## CH3CHO* → CH3CO* + H* on Mo(110)
r2SCAN+rVV10//rev-vdW-DF2 results
remark: the same calculation in rev-vdW-DF2 missed its lab check
E_TS − E_IS, with the adsorbed reactant as initial state: 0.31 eV
transition-state energy referenced to the vapor-phase reactant: -2.09 eV

## amorphous InGaZnO4, Zn atom (bonded to 4 O at 1.93 to 2.03 Å) (the lower in coupling of 2 such), defect-free, quenched sample 8
HSE06 on r2SCAN geometries results
remark: such values missed their lab check; a learned potential made the glass
⁶⁷Zn quadrupole coupling constant (C_Q): -14.7 MHz

## α-cristobalite SiO2(101) with 4.9 single silanols per nm², C atom (in C3H9O3Si; bonded to 3 H and Si; one of 2 alike) of the adsorbed product of the step O-SiMe3* + O3 → O-SiMe2(OOOMe)* (earlier: SiMe3(NMe2) binds at O-H and loses NMe2 as HNMe2), coverage 0.61 per nm²
PBEsol ΔSCF on r2SCAN+rVV10 geometries results
remark: not checked against measurements; the product may have lower forms
C 1s CLS (reference: C bonded to 3 H and 1 Si in gaseous TMSDMA): 0.12 eV

## 2×1-reconstructed (100) face of silicon with each row consisting of identically oriented OH–Si–Si–H dimers, band of the twist of CH2 bonded to C and N (the higher in wavenumber of 2 such; 2 modes per cell) at the reacting site after the step O-H* + Hf(NEtMe)4 → O-Hf(NEtMe)3* + HNEtMe, computational cell 1.2 nm² in area
rev-vdW-DF2 results
remark: the product may have lower forms
ω_harm (intensity-weighted mean): 1299 cm⁻¹

## hydroxylated m-HfO2(-111) slab with 2.3 singly coordinated and 2.3 bridge-bonded OH groups per nm² of surface, O atom (bonded to C, and to Hf of the surface) of intact adsorbed MeCHO, areal coverage of 0.76 per square nanometer
PBEsol ΔSCF on r2SCAN+rVV10 geometries results
remark: not checked against measurements; a bond of the surface opens
core-level O 1s binding-energy shift (relative to O bonded to C in gaseous MeCHO): -2.77 eV

## tetragonal (P42/nmc) Hf0.5Zr0.5O2 with Ti on 6.25% of the cation sites, clamped to the polar phase's (111) plane at 0% biaxial strain, in its own lowest orientation, one quasi-random Hf15Zr15Ti2O64 cell
HSE06 on r2SCAN+rVV10 geometries results
remark: not checked against measurements
calculated band gap (counting any defect levels): 5.2 eV

## reaction RhCp(CO)2* + O* → RhCp(CO)* + CO2* on Rh(111) precovered with 10.2 O per nm², slab area 1.57 × 10⁻¹⁴ cm² per cell
rev-vdW-DF2 results
d_TS(Rh-C), breaking bond: 2.12 Å
C-O separation at the saddle point for the nascent bond: 1.93 Å
ν‡ (magnitude of the imaginary frequency, fixed slab): 304 cm⁻¹
total net Bader charge of the adsorbed species in the TS geometry: -0.25 e
ΔZPE‡ (forward): -0.03 eV

## β-Si3N4(0001) with 6.0 Si-H/nm² and 6.0 NH/nm², reaction Si-H* + aniline → Si-NHPh* + H2, 10 Pa gas pressure, 1.50 nm² cell
transition-state theory on ωB97M-V//r2SCAN+rVV10 results
remark: r2SCAN+rVV10 missed its lab check on sticking probabilities
activation energy of the reaction from the adsorbed state, from the local Arrhenius slope at 250 °C: 2.37 eV
base-10 logarithm of the unimolecular rate constant from the adsorbed state in s⁻¹ at 250 °C: -10.7
log10 k_r (reverse reaction, k_r in s⁻¹) at 250 °C: -14.2
log10 of the probability of reaction per gas-surface collision at 250 °C: -21.9

## the reaction Ru(PhEt)(chd)* → Ru(chd)* + PhEt* on Ru(0001) precovered with 0.6 PhEt per nm², 1.59 nm² cell, PhEt: ethylbenzene, chd: 1,3-cyclohexadiene
rev-vdW-DF2 results
remark: this method missed its lab check on clean surfaces' barriers; the clean surface's value is doubtful; DFT didn't follow the whole path
E_TS(covered) − E_TS(clean), both relative to the gas phase: -0.12 eV

## cleavage of the Si–O bond of Si(OSiH3)2(CH3)–OSiH3, a molecular model of a low-κ organosilicate dielectric, by HF together with H3PO4 in water, 3 extra explicit H2O, [preassociated etchant] = 1 M, associative mechanism
ωB97M-V/SMD//B3LYP-D4 results
remark: this method missed its lab check
effective activation Gibbs energy at 25 °C (maximum rise above the lowest preceding minimum, reactants included): 74.4 kJ/mol
log10 of the Eyring rate constant per bond (s⁻¹) at 25 °C and 1 M preassociated etchant: -0.2

## an isolated pair of neutral Mg and As atoms, lowest electronic state found, relative to the separate atoms
scalar-relativistic ωB97M-V results
remark: not checked against measurements
potential energy of interaction with the atoms 0.2 Å apart: 7592.2 eV
potential energy of interaction with the atoms 0.25 Å apart: 4783.5 eV
potential energy of interaction with the atoms 0.3 Å apart: 3132.7 eV
potential energy of interaction with the atoms 0.35 Å apart: 2123.4 eV
potential energy of interaction with the atoms 0.4 Å apart: 1485.5 eV
potential energy of interaction with the atoms 0.45 Å apart: 1073.7 eV